Calculated properties

| crystal | symmetry | system | measured | theory | result |
|---|---|---|---|---|---|
| CaZn2As2 | P-3m1 | (10-11) surface | - | r2SCAN+rVV10 | valence band maximum below the vacuum level 4.03 eV |
| Pd4As3Se5 | R3 | - | - | r2SCAN+rVV10 | shear elastic modulus 36 GPa; Young's modulus 97 GPa |
| ordered Mg0.75Zn0.25Te | P-43m | - | - | HSEsol | calculated minimum direct band gap 2.74 eV; calculated band-gap energy (incl. SOC) 2.45 eV; theoretical density 4.24 g/cm^3; decomposition energy ΔEd (compound minus competing phases) 13 meV per atom |
| Nb3Pd | Pm-3n | (221) surface | - | r2SCAN | work function Φ 3.90 eV |
| FeSn2 | I4/mcm | - | - | PBEsol | highest spin polarisation of the phonon-limited conductivity along any direction 0.00 %; unsigned mean current spin polarisation with phonon scattering alone 0.00 %; phonon contribution to the resistivity at room temperature along the best-conducting axis 32.32 uOhm cm |
| LBO (LiB3O5) | Pna21 | - | size of the birefringence 0.04 (single crystal, at 1064 nm, n_b - n_a, approximate), refractive index 1.6 (single crystal) | r2SCANh, of the electrons alone, at long wavelengths | birefringence magnitude 0.042; optical refractive index 1.588 |
| Sr3Bi2Te2S4 | R-3m | - | - | r2SCAN+rVV10 | net spin moment 0.00 Bohr magnetons per atom |
| NbCoAs | Pnma | - | - | Meep, on r2SCAN | wire-grid extinction ratio (ER) at λ = 365 nm 33.3 dB; transmittance of the wire-grid polariser at a wavelength of 365 nm 65 % |
| Zr4Ga3Ge | Pmm2 | (001) surface | - | r2SCAN | specific surface energy 1.59 J m-2 |
| LiTiGa6 | P4/mmm | (001) surface | - | r2SCAN | specific surface energy 0.48 J m-2 |
| Cu3W2O9 | Pnma | - | - | r2SCAN+U | E_f -1.56 eV per atom |
| Rb2Sb4S7 | P-1 | - | - | r2SCAN+rVV10 | bulk modulus K 18 GPa |
| CdAl4Sb4S | I-4 | temperature: 600, bands: hse06, carriers: holes, doping: 19 | - | r2SCAN's bands fitted to HSE06's (with spin-orbit coupling) | HSE06+SOC band gap of the bands used 1.54 eV |
| RhGeS | P21/c | (010) surface | - | r2SCAN | work function Φ 4.85 eV |
| HfZr2N4 | Pnma | - | - | r2SCAN | theoretical density 8.47 g/cm^3; decomposition energy ΔEd (compound minus competing phases) 50 meV per atom; E_coh 7.05 eV per atom |
| K2CN2 | C2/m | - | - | HSE06 | calculated minimum direct band gap 4.74 eV |